DFT results

cubic ReBe$_4$Ge in F-43m | DFT (PBEsol) | net magnetization: 0.00 μB per atom
monoclinic tantalum oxide phosphate in C2/c | DFT (PBEsol) | net magnetization: 0.00 μB per atom
orthorhombic Ba$_3$AlSb$_3$ in Cmce | DFT (r2SCAN) | net magnetization: 0.00 μB per atom
orthorhombic BaPdAs$_2$ in Pmma | r2SCAN+rVV10 | net magnetization: 0.00 μB per atom
tetragonal LaSbSe in I4/mmm | DFT (PBEsol) | net magnetization: 0.00 μB per atom
Th2Ru6C5 in P4/mbm | DFT (r2SCAN) | net magnetization: 0.00 μB per atom
NaTi2Ni3Sb3 in Imm2 | DFT (r2SCAN) | net magnetization: 0.00 μB per atom
Cs3NaTiO4 in P213 | DFT (r2SCAN) | net magnetization: 0.00 μB per atom